We ran a dielectric-dependent hybrid + SOC on Pb0.5Ba0.5TiO3/NaNbO3 grown on KTaO3(001) (remark: this method failed a lab check: barrier for electrons) and found that its electron barrier from the first layer into the second is -0.126 eV.
We ran r²SCAN+rVV10 on P-6m2 TaN(11-20) on R-3c AlF3(01-12) (remark: this method failed a lab check: work of separation) and found that its work of separation is 1.07 J/m².